DFT results

rev-vdW-DF2//r2SCAN+rVV10 run on NH adsorbed on the α-cristobalite SiO₂ (101) surface with 2.4 OSiMe3 nm⁻² and 2.4 OH nm⁻², coverage 0.61 per nm², reacted: CH4N (with CH3 from the surface, on Si) (remark: not checked against measurements; one of several forms of this termination; other products may be lower) finished: reactive adsorption energy relative to the gas-phase molecule (negative = exothermic) = -4.65 eV
rev-vdW-DF2//r2SCAN+rVV10 run on hexafluorobutadiene adsorbed on Si(100)-(2×1), with one H on each dimer atom, coverage 0.85 per nm², reacted: split into C4F5 (on Si) and F (on Si), 1 C-F bond opened (remark: not checked against measurements; other products may be lower) finished: reactive adsorption energy relative to the gas-phase molecule (negative = exothermic) = -2.30 eV
ωB97M-V//r2SCAN+rVV10 run on SiCl₄ on hydroxylated α-Al₂O₃(0001) (5.1 terminal OH, 5.1 bridging OH per nm²), coverage 0.73 per nm², reacted: split into SiOHCl3 (with OH from the surface, unbound) and Cl (on Al), 1 Si-Cl bond opened (remark: not checked against measurements; other products may be lower) finished: reactive adsorption energy relative to the gas-phase molecule (negative = exothermic) = -1.40 eV